With r2SCAN, we obtain for Hf2VN3 (space group C2/m) a magnetic moment of 0.33 μB/atom.
With r2SCAN+U, we obtain for WCl3 (space group Pm-3m) a formation energy of -0.77 eV/atom.
With r2SCAN+U+rVV10, we obtain for Tl3Fe2Br2Cl7 (space group Cm) a volume of 25.9 Å³/atom.
Calculations on BiBeCl5 (space group Pbcm, No. 57) with r2SCAN+rVV10 yield a calculated least direct gap of 3.70 eV.
With r2SCAN+U, we obtain for VO2Cl (space group Ima2, No. 46) a bulk modulus of 56 GPa.
Calculations on Ho3Tl5 (space group Cmcm) with PBE yield a density of 11.67 g/cm³, an energy above competing phases of -11 meV/atom and a states at Fermi level of 0.57 per eV per atom.
With r2SCAN+rVV10, we obtain for KAlS2 (space group I4/mcm, No. 140) a density of 2.41 g/cm³, an energy above competing phases of 44 meV/atom and a cohesive energy of 4.20 eV/atom.
Calculations on KTbTe4 (space group P4/nbm) with r2SCAN yield a density of 5.69 g/cm³ and an energy above competing phases of 5 meV/atom.
With r2SCAN, we obtain for LiBiCr2O6 (space group Imm2) a volume of 10.4 Å³/atom.
With r2SCAN, we obtain for Nb2VCo (space group P-6m2, No. 187) a volume of 15.2 Å³/atom.
With HSE06, we obtain for Bi2O3 (space group R-3c, No. 167) a calculated band gap of 3.16 eV. As measured, Bi2O3 (phase not stated) has a band gap of 2.8 eV (300 K, direct).
Calculations on OsReAsS3 (space group P2_1, No. 4) with r2SCAN+rVV10 yield a density of 9.43 g/cm³, an energy above competing phases of 99 meV/atom and a cohesive energy of 5.28 eV/atom.